First-principles data

A Ga atom (bonded to 5 O; 3.36 Å from the defect) at an O vacancy (charge +2; the missing O was bonded to 1 In, 1 Ga and 2 Zn; nearest metals Zn at 2.1 Å, Zn at 2.3 Å, In at 2.5 Å, Zn at 3.0 Å and Ga at 3.1 Å) in melt-quenched amorphous InGaZnO4 (quench rate 3 K/ps) was studied in r2SCAN (remark: such values missed their lab check; a learned potential made the glass; includes a lasting rearrangement of the glass), where its ⁷¹Ga quadrupole coupling C_Q (eQV_zz/h) equals -6.2 MHz and its η (EFG) equals 0.64.

Within LAK on r2SCAN geometries, a Ga atom (bonded to 5 O; 3.93 Å from the defect) at an O vacancy holding one H (charge -1; as H on metal; the missing O was bonded to 3 Ga; nearest metals Ga at 1.8 Å, Ga at 1.9 Å, Ga at 2.4 Å, Ga at 3.3 Å and Ga at 3.6 Å) in Ga2O3 (amorphous) (remark: such values missed their lab check; a learned potential made the glass; metals trap two of the electrons, and in HSE06 such forms are almost never as stable as charge +1) is found to have a ⁷¹Ga quadrupole coupling C_Q (eQV_zz/h) of -13.2 MHz.

Within r2SCAN with semicore states, a Ga atom (bonded to 5 O at 1.83 to 2.20 Å) in a-InGaO (In:Ga = 1:1) (defect-free, quenched sample 3) (remark: such values missed their lab check; a learned potential made the glass) is found to have a ⁷¹Ga quadrupole coupling C_Q (eQV_zz/h) of -19.3 MHz.

A Ga atom (bonded to 5 O; 3.49 Å from the defect) at an O vacancy holding one H (charge +1; as H on metal; the missing O was bonded to 1 Ga and 3 Zn; nearest metals Ga at 1.7 Å, Zn at 2.1 Å, Zn at 2.1 Å, Zn at 2.3 Å and Ga at 3.0 Å) in non-crystalline In–Ga–Zn oxide with [In]:[Ga]:[Zn] = 1:3:2 was studied in LAK on r2SCAN geometries (remark: such values missed their lab check; a learned potential made the glass), where its ⁷¹Ga quadrupole coupling C_Q (eQV_zz/h) equals 24.5 MHz.